one Pt adatom on strained Al(111) (εxx = εyy = +1.5%) was studied in r2SCAN+rVV10 (remark: this method missed its lab check on metal adatoms; one such structure, met by chance), where its E_ads (free-atom reference) after it has entered or rearranged the surface equals -7.224 eV.